DFT results

bare MgO(100), ordered monolayer of the amine C10H6F17N (R-NH2 → RNH2*, R = 1H,1H,2H,2H-perfluorodecyl), 3.25 molecules per nm², 2 per cell by optB88-vdW on rev-vdW-DF2 geometries (remark: this kind of calculation missed its lab check; such changes were mostly too negative) -> change in work function after coating, taken as the vacuum-level step with band bending neglected -0.82 eV
bare (111)-oriented iridium surface, ordered monolayer of the carboxylic acid C13H23F3O2 (R-COOH → RCOO* + ½ H2, R = 12,12,12-trifluorododecyl), 4.49 molecules/nm², 2 per cell by BEEF-vdW on rev-vdW-DF2 geometries (remark: this kind of calculation missed its lab check; such changes were mostly too negative) -> work function change upon coating 0.00 eV
bare Pt(111), ordered monolayer of the carboxylic acid C7HF5O2 (R-COOH → RCOO* + ½ H2, R = pentafluorophenyl), 3.75 molecules per nm², 2 per cell by optB88-vdW on rev-vdW-DF2 geometries (remark: this kind of calculation missed its lab check; such changes were mostly too negative; noisy by about 0.05 eV) -> work function change upon coating -0.30 eV
uncovered (101̄0) surface of hexagonal wurtzite-type ZnO, ordered monolayer of the phosphonic acid C6H7O3P (R-PO(OH)2 → RPO3H* + H*, R = phenyl, H* on a surface anion), 2.98 molecules/nm², 1 per cell by optB88-vdW on rev-vdW-DF2 geometries (remark: this kind of calculation missed its lab check; such changes were mostly too negative) -> change in work function after coating, taken as the vacuum-level step with band bending neglected -0.72 eV
bare (110)-oriented tantalum surface, ordered monolayer of the phosphonic acid C7H9O3P (R-PO(OH)2 → RPO3H* + ½ H2, R = benzyl), 5.21 molecules/nm², 2 per cell by rev-vdW-DF2 (remark: this kind of calculation missed its lab check; such changes were mostly too negative) -> work function change upon coating -2.54 eV
bare (111)-oriented nickel surface, ordered monolayer of the carboxylic acid C7HF5O2 (R-COOH → RCOO* + ½ H2, R = pentafluorophenyl), 2.75 molecules/nm², 1 per cell by r2SCAN+rVV10 on rev-vdW-DF2 geometries (remark: this kind of calculation missed its lab check; such changes were mostly too negative) -> work function change upon coating 0.22 eV
bare Al(111), ordered monolayer of the phosphonic acid C6H7O3P (R-PO(OH)2 → RPO3H* + ½ H2, R = phenyl), 4.84 molecules per nm², 2 per cell by r2SCAN+rVV10 on rev-vdW-DF2 geometries (remark: this kind of calculation missed its lab check; such changes were mostly too negative; a thicker slab binds a little more weakly) -> work function change upon coating -2.16 eV
bare (111)-oriented rhodium surface, ordered monolayer of the thiol C11H24OS (R-SH → RS* + ½ H2, R = 11-hydroxyundecyl), 4.6 molecules/nm², 2 per cell by rev-vdW-DF2 (remark: this kind of calculation missed its lab check; such changes were mostly too negative) -> work function change upon coating -2.34 eV
bare (0001) surface of θ-TaN ending in an Ta layer, ordered monolayer of the thiol C10H5F17S (R-SH → RS* + ½ H2, R = 1H,1H,2H,2H-perfluorodecyl), 2.69 molecules/nm², 1 per cell by r2SCAN+rVV10 on rev-vdW-DF2 geometries (remark: this kind of calculation missed its lab check; such changes were mostly too negative) -> work function change upon coating -0.85 eV
bare tetragonal SrTiO3(001), TiO2-ended, ordered monolayer of the alcohol C8H18O (R-OH → RO* + H*, R = octyl, H* on a surface anion), 4.95 molecules/nm², 3 per cell by optB88-vdW on rev-vdW-DF2 geometries (remark: this kind of calculation missed its lab check; such changes were mostly too negative) -> change in work function after coating, taken as the vacuum-level step with band bending neglected -0.85 eV
bare α-Al₂O₃(11̄02) slab, ordered monolayer of the carboxylic acid C13H26O2 (R-COOH → RCOO* + H*, R = dodecyl, H* on a surface anion), 2.74 molecules/nm², 2 per cell by r2SCAN+rVV10 on rev-vdW-DF2 geometries (remark: this kind of calculation missed its lab check; such changes were mostly too negative) -> change in work function after coating, taken as the vacuum-level step with band bending neglected -1.03 eV
bare (110)-oriented copper surface, ordered monolayer of the carboxylic acid C11H5F17O2 (R-COOH → RCOO* + ½ H2, R = 1H,1H,2H,2H-perfluorodecyl), 2.79 molecules/nm², 1 per cell by rev-vdW-DF2 (remark: this kind of calculation missed its lab check; such changes were mostly too negative; a thicker slab binds a little more weakly) -> work function change upon coating 0.86 eV
bare Re(0001), ordered monolayer of the carboxylic acid C19H38O2 (R-COOH → RCOO* + ½ H2, R = octadecyl), 4.36 molecules per nm², 2 per cell by BEEF-vdW on rev-vdW-DF2 geometries (remark: this kind of calculation missed its lab check; such changes were mostly too negative) -> work function change upon coating -1.55 eV
bare RuAl(110), ordered monolayer of the carboxylic acid C9H18O2 (R-COOH → RCOO* + ½ H2, R = octyl), 3.19 molecules per nm², 2 per cell by r2SCAN+rVV10 on rev-vdW-DF2 geometries (remark: this kind of calculation missed its lab check; r2SCAN+rVV10's magnetism here may be an artefact; such changes were mostly too negative) -> work function change upon coating -1.33 eV
unpassivated (110) face of rutile-structured TiO₂, ordered monolayer of the carboxylic acid C13H10O2 (R-COOH → RCOO* + H*, R = biphenyl-4-yl, H* on a surface anion), 5.23 molecules/nm², 2 per cell by r2SCAN+rVV10 on rev-vdW-DF2 geometries (remark: this kind of calculation missed its lab check; sensitive to the slab's thickness; such changes were mostly too negative; not every molecule is bonded to the surface; protons moved, so the layer isn't quite the equation's product) -> change in work function after coating, taken as the vacuum-level step with band bending neglected -2.55 eV
bare m-HfO₂(001) surface, ordered monolayer of the thiol C11H25NS (R-SH → RS* + H*, R = 11-aminoundecyl, H* on a surface anion), 2.53 molecules/nm², 2 per cell by rev-vdW-DF2 (remark: this kind of calculation missed its lab check; such changes were mostly too negative; the surface may rebuild to a lower form) -> change in work function after coating, taken as the vacuum-level step with band bending neglected -0.74 eV
fully H-terminated diamond (111), i.e. one H atop each top-layer C, ordered monolayer of the alkyne C14H26 (C-H* + R-C≡CH → C-CH=CHR*, R = dodecyl), 4.56 molecules/nm², 1 per cell by r2SCAN+rVV10 on rev-vdW-DF2 geometries (remark: this kind of calculation missed its lab check; such changes were mostly too negative) -> change in work function after coating, taken as the vacuum-level step with band bending neglected -0.39 eV
bare (0001)-oriented titanium surface, ordered monolayer of the carboxylic acid C11H5F17O2 (R-COOH → RCOO* + ½ H2, R = 1H,1H,2H,2H-perfluorodecyl), 3.37 molecules/nm², 1 per cell by BEEF-vdW on rev-vdW-DF2 geometries (remark: this kind of calculation missed its lab check; r2SCAN+rVV10's magnetism here may be an artefact; such changes were mostly too negative; a carboxylate has bent over, and binds through its carbon too; without spin, though the layer may be magnetic) -> work function change upon coating 0.44 eV
hydroxyl-covered m-ZrO₂(1̄11) bearing 4.5 bridging OH/nm², ordered monolayer of the silanetriol C18H40O3Si (O-H* + R-Si(OH)3 → O-Si(OH)2R* + H2O, R = octadecyl), 4.51 molecules/nm², 2 per cell by rev-vdW-DF2 (remark: this kind of calculation missed its lab check; such changes were mostly too negative; the silanes aren't cross-linked; includes a rearrangement of the surface) -> change in work function after coating, taken as the vacuum-level step with band bending neglected 0.72 eV
4H-SiC(0001) slab whose top Si atoms each carry one OH, ordered monolayer of the silanetriol C7H10O3Si (O-H* + R-Si(OH)3 → O-Si(OH)2R* + H2O, R = benzyl), 3.49 molecules/nm², 2 per cell by BEEF-vdW on rev-vdW-DF2 geometries (remark: this kind of calculation missed its lab check; on the hexagonally stacked one of this polytype's two terraces; such changes were mostly too negative; the silanes aren't cross-linked; the uncoated slab has two close forms, which differ in work function) -> change in work function after coating, taken as the vacuum-level step with band bending neglected 0.65 eV
clean ZrN(100) surface, ordered monolayer of the amine C12H27N (R-NH2 → RNH2*, R = dodecyl), 3.18 molecules/nm², 1 per cell by rev-vdW-DF2 (remark: this kind of calculation missed its lab check; such changes were mostly too negative; its size may be too small, as electrons can leak through the layer) -> work function change upon coating -1.12 eV
bare AlN(10-10), ordered monolayer of the amine C4H11N (R-NH2 → RNH2*, R = butyl), 4.32 molecules per nm², 2 per cell by r2SCAN+rVV10 on rev-vdW-DF2 geometries (remark: this kind of calculation missed its lab check; such changes were mostly too negative; protons moved, so the layer isn't quite the equation's product) -> change in work function after coating, taken as the vacuum-level step with band bending neglected -0.31 eV